First-principles data

rhombohedral MoTa₄S₁₀ (R3m, no. 160), using the Ta₄MoSe₁₀ cell parameters by r2SCAN+rVV10 => D(E) averaged from about 0.4 eV below to about 0.4 eV above EF 0.533 states/eV per atom
Zr6FeCu5 (Immm), on the lattice of Zr6FeCd5 by HSE06 => D(E) averaged from about 0.4 eV below to about 0.4 eV above EF 0.573 states/eV per atom, degree of spin polarisation around EF 3.08 %, maximum spin magnetic moment on a single atom 2.809 μ_B